First-principles data

Hf2Nb2C3N in Pmmm
functional: r²SCAN
density of states N(E) averaged over approximately E_F ± 0.2 eV: 0.224 states/eV per atom

tetragonal CuZr2Sb3 in P-4m2
functional: WC
density of states N(E) averaged over approximately E_F ± 0.2 eV: 0.574 states/eV per atom

Si5CGe4 in I-4m2
functional: LDA
density of states N(E) averaged over approximately E_F ± 0.2 eV: 0.066 states/eV per atom

AgGeSb in P63mc
functional: LDA
remark: doubtful
density of states N(E) averaged over approximately E_F ± 0.2 eV: 0.459 states/eV per atom

orthorhombic RuLiO3 in Pmmm, on the lattice of RuAgO3
functional: HSE06
density of states N(E) averaged over approximately E_F ± 0.2 eV: 0.224 states/eV per atom

tetragonal FePt in P4/nmm
functional: LDA
density of states N(E) averaged over approximately E_F ± 0.2 eV: 1.080 states/eV per atom
avg. Fermi velocity v_F: 3.223 10⁵ m/s
spin polarization near the Fermi level: -10.51 %
max. atomic spin moment m_s: 2.565 μ_B
experiment: FePt (CuAuI type, P4/mmm): ordered moment 2.8 μB (for Fe, 300 K, ordered, moment parallel to c, neutron diffraction)

hexagonal ScPtIn in P-62m
functional: BEEF-vdW
density of states N(E) averaged over approximately E_F ± 0.2 eV: 0.701 states/eV per atom

tetragonal HfNiSi in P4/nmm
functional: LDA
density of states N(E) averaged over approximately E_F ± 0.2 eV: 0.516 states/eV per atom

monoclinic Au3BiTe4 in C2/m
functional: HSE06
density of states N(E) averaged over approximately E_F ± 0.2 eV: 0.208 states/eV per atom

hexagonal W3MoN4 in P-6m2
functional: LDA
density of states N(E) averaged over approximately E_F ± 0.2 eV: 0.492 states/eV per atom

rhombohedral Y2Ru3Ni in R-3m
functional: vdW-DF3-opt1
density of states N(E) averaged over approximately E_F ± 0.2 eV: 0.729 states/eV per atom

orthorhombic W3Mo in Cmmm, on the lattice of W3Cr
functional: HISS
density of states N(E) averaged over approximately E_F ± 0.2 eV: 0.300 states/eV per atom
avg. Fermi velocity v_F: 9.082 10⁵ m/s

trigonal Ta2MoSe4Te2 in P3m1
functional: rVV10
density of states N(E) averaged over approximately E_F ± 0.2 eV: 0.741 states/eV per atom

FeSi-type CrGe
functional: HSE06
density of states N(E) averaged over approximately E_F ± 0.2 eV: 0.554 states/eV per atom
spin polarization near the Fermi level: -32.12 %
max. atomic spin moment m_s: 3.570 μ_B

ReGe in P213
functional: PBEsol
density of states N(E) averaged over approximately E_F ± 0.2 eV: 0.709 states/eV per atom

orthorhombic La2InSi in Amm2
functional: WC
density of states N(E) averaged over approximately E_F ± 0.2 eV: 1.011 states/eV per atom
avg. Fermi velocity v_F: 2.307 10⁵ m/s
polarization-averaged intraband plasma energy: 2.647 eV
product of resistivity and electron mean free path, averaged over directions: 20.08 10⁻¹⁶ Ω m²

cubic Mn2CoGe in F-43m, +1.5% uniaxial strain along [001]
functional: HSE06
density of states N(E) averaged over approximately E_F ± 0.2 eV: 0.167 states/eV per atom
spin polarization near the Fermi level: 63.17 %
max. atomic spin moment m_s: 3.985 μ_B
elastic strain energy: 0.456 meV/atom
σ_uniaxial (tensile > 0): 0.626 GPa

hcp Cd in P6_3/mmc, at 6 GPa
functional: SOGGA
remark: doubtful: the k-mesh, or the interpolation on it, may be too coarse
density of states N(E) averaged over approximately E_F ± 0.2 eV: 0.268 states/eV per atom
avg. Fermi velocity v_F: 11.60 10⁵ m/s
polarization-averaged intraband plasma energy: 8.287 eV
basal-plane Drude plasma energy ħω_p: 7.128 eV
unscreened plasma frequency along c: 10.22 eV
product of resistivity and electron mean free path, averaged over directions: 10.27 10⁻¹⁶ Ω m²

rhombohedral NaRuPb2O6 in R3
functional: rev-vdW-DF2+U
density of states N(E) averaged over approximately E_F ± 0.2 eV: 0.348 states/eV per atom
spin polarization near the Fermi level: 22.17 %
max. atomic spin moment m_s: 0.951 μ_B

Zr3SiSe in Cmcm
functional: vdW-DF3-opt1
density of states N(E) averaged over approximately E_F ± 0.2 eV: 0.590 states/eV per atom

tetragonal NbPd4 in I4/m
functional: HSE06
density of states N(E) averaged over approximately E_F ± 0.2 eV: 0.516 states/eV per atom
polycrystalline shear modulus in the Voigt-Reuss-Hill approximation: 69.36 GPa
Hill-averaged Young's modulus: 186.7 GPa
single-crystal elastic constant C11: 272.1 GPa
single-crystal elastic constant C12: 145.4 GPa
single-crystal elastic constant C13: 181.3 GPa

rhombohedral SrVO2 in R-3m, on the lattice of CaVO2
functional: PBEsol+SOC
density of states N(E) averaged over approximately E_F ± 0.2 eV: 0.916 states/eV per atom
max. atomic spin moment m_s: 2.220 μ_B
max. abs. orbital moment on a single atom: 0.050 μ_B

tetragonal Ba4NiZn in P4/mmm
functional: optPBE-vdW
density of states N(E) averaged over approximately E_F ± 0.2 eV: 1.053 states/eV per atom

tetragonal Hf3Te2 in I4/mmm, +4.5% uniaxial strain along [100], other dimensions held
functional: rVV10
density of states N(E) averaged over approximately E_F ± 0.2 eV: 0.597 states/eV per atom
elastic strain energy: 20.24 meV/atom
σ_uniaxial (tensile > 0): 5.480 GPa